Crystal & Symmetry & Theory & Result \\
\hline
Hf(HPO3)2 & P-3m1 & r2SCAN+rVV10 & formation energy from the elements -2.36 eV atom⁻¹ \\
Li2Fe4S7 & P1 & r2SCAN & total magnetic moment per atom 0.00 μB per atom \\
CuBe2AlSe4 & I-4 & HSE06 & calculated minimum direct energy gap 3.02 eV; mass density 4.56 g/cm³ \\
K2CrF6 (potassium hexafluorochromate(IV)) & Fm-3m & PBE & calculated minimum direct energy gap 0.21 eV \\
Nb3S7 & P-3 & r2SCAN & calculated electronic band gap 0.00 eV \\
Na2Hf(OH)6 & R-3 & r2SCAN+rVV10 & calculated energy gap of a single layer in vacuum 4.93 eV \\
KBrF4 (potassium tetrafluoridobromate(III)) & I4/mcm & DD-r2SCANH with spin-orbit coupling & calculated electronic band gap 7.93 eV \\
Be7B2Se10 & C2 & r2SCAN & mass density 4.44 g/cm³; energy relative to the most stable decomposition products 43 meV per atom; cohesion energy 4.09 eV atom⁻¹ \\
CrSi2O5 & C2/m & r2SCAN+U & highest magnetic moment on any atom 2.91 μB; spontaneous magnetization 0.00 T; energy of the lowest non-ferromagnetic order relative to the ferromagnetic state -160 meV per magnetic atom \\
HfGeO4 & I41/a & HSE06+D3 & calculated minimum direct energy gap 6.50 eV; mass density 8.61 g/cm³; energy relative to the most stable decomposition products -20 meV per atom \\
RaAgO2Br & Cmcm & r2SCAN+rVV10 & cell volume per atom 23.9 Å³ per atom \\
Cs5IBr4 & C2/m & HSE06 & calculated minimum direct energy gap 5.41 eV \\